Computed values

| formula | case | method | remark | quadrupolar coupling constant χ of oxygen-17 [MHz] | N↑ − N↓ in the atom's Voronoi cell [electrons] |
|---|---|---|---|---|---|
| monoclinic hafnium oxide | complex formed by a Si-on-Hf substitution and a Lu-on-Hf substitution, charge 0, spin 1/2, about C1 symmetry, nucleus: O with 1 Si at 1.74 Å, 1 Hf at 2.24 Å and 1 Lu at 2.85 Å, 2.12 Å from the atom with the most spin | r2SCAN on HSE06 geometries | a lower, rearranged state exists | 7.93 | 0.461 |
| α-alumina | Ni-on-Al substitution, charge -2, spin 1/2, about C1 symmetry, nucleus: O with 3 Al at 1.77 to 1.87 Å and 1 Ni at 2.00 Å, 2.0 Å from the atom with the most spin | r2SCAN on HSE06 geometries | - | 2.09 | 0.005 |